First-principles data

Crystal  Space group  Functional  Remark  Magnetic moment [μB per atom]
monoclinic Al2Co  P21/c  r²SCAN  the magnetic order is undecided  0.1
K2VMnH6  Fm-3m  r2SCAN+rVV10  -  0.8
tetragonal FeRbTe2  I-4m2  r²SCAN  -  0.0
anti-Ruddlesden–Popper Ca4As2O  I4/mmm  r2SCAN+rVV10  -  0.0
tetragonal Ir4Co3Sb  P4/mmm  r²SCAN  -  0.4
beta-manganese monoselenide  -  r2SCAN+rVV10  -  0.0
monoclinic WMn2N3  Cm  r²SCAN  -  0.0
orthorhombic TiO4S  P212121  r2SCAN+U+rVV10  -  0.0